- Cd2SSe (#6), Bi_Se center (site 2 of 4), on 1 of 8 sublattice sites: GGA-PBE (remark: doubtful) net spin magnetisation per cell 0.111 μB, largest local spin magnetic moment μ_spin 0.023 μB
- La2Pt3AuSi4 (C2), neutral La vacancy (next to 2 Au, 8 Pt and 8 Si), 30-atom cell, from the pure elements: r²SCAN (remark: doubtful: it includes the strain energy of another functional's geometry) formation energy 4.78 eV
- (10-10) wurtzite InP surface, film 3.6 angstroms in thickness: HSE06@PBE electron affinity χ 3.41 eV; vs observed: InP (F-43m): electron affinity 4.4 eV (approximate value)
- CoPt2Ni (Pmmm): GGA-PBEsol magnetic moment per atom 0.80 μB/atom
- CdTeMoO6 (#113), ultrathin sheet, 1L: GGA-PBE ionization potential (IP) 7.97 eV
- TaB2, (11-20) film, about 9 Å thick, with Mn for the outermost Ta: GGA-PBEsol magnetic moment per atom 0.28 μB/atom
- ZrTiNTe2 (#160), ultrathin sheet, number of layers: 2: LDA electronic density of states near the Fermi level (within about 0.2 eV) 0.408 states/eV per atom
- Ni (Im-3m): r²SCAN (remark: doubtful) electronic density of states near the Fermi level (within about 0.4 eV) 1.309 states/eV per atom, DOS spin polarization near E_F -71.85 %